AFQMC on cohesion (against r2SCAN) predicts that SrZrNSF (space group No. 59) has a change in cohesive energy on going from DFT to auxiliary-field QMC of 0.08 eV/atom.
hybrid DFT (HSE06) predicts that Zn3Fe2GeS8 (space group Pc) has a volume of 21.4 Å3/atom.
r2SCAN+rVV10 gives Ag2TaNbTe5 (silver tantalum niobium telluride) (space group No. 12) a volume of 25.5 Å3/atom.
r2SCAN+rVV10 predicts that Ni2HfZrS6 (space group P3m1) has a total magnetic moment per atom of 0.00 μB/atom.
r2SCAN+U predicts that CoPdZrO6 (cobalt palladium zirconium oxide) (space group No. 29) has a mass per unit volume of 6.43 g/cm^3, a formation energy ΔEcp relative to the most competing phases of 89 meV/atom and a DOS at the Fermi level of 0.04 per eV per atom.
DFT (r2SCAN) predicts that YSi2N3 (space group Cmcm) has a total magnetic moment per atom of 0.00 μB/atom.
hybrid DFT (HSE06) predicts that AlGe3N5 (space group C2/m) has a calculated min. direct gap of 2.63 eV and a mass per unit volume of 4.87 g/cm^3.
DFT (r2SCAN) gives YCr2Se4 (yttrium chromium selenide) (space group No. 141) a total magnetic moment per atom of 1.00 μB/atom.
r2SCAN+rVV10 gives BaWC2 (barium tungsten carbide) (space group No. 8) a volume of 19.2 Å3/atom.
r2SCAN+rVV10 predicts that BiCuInSe4 (bismuth copper indium selenide) (space group No. 166) has a mass per unit volume of 6.69 g/cm^3, a cohesive energy of 3.31 eV/atom and a DOS at the Fermi level of 0.187 per eV per atom.
DFT (r2SCAN) gives MnFeGe (manganese iron germanide) (space group No. 164) a maximum local magnetic moment of 3.74 μB, a volume magnetization μ0M of 0.50 T, an absolute spin polarisation at the Fermi level of 23 % and an energy change from FM to the most stable non-FM ordering of -26.2 meV per magnetic atom.
DFT (r2SCAN) predicts that intermetallic Cr3Mn3In2 (space group No. 123) has a formation energy per atom of 0.01 eV/atom.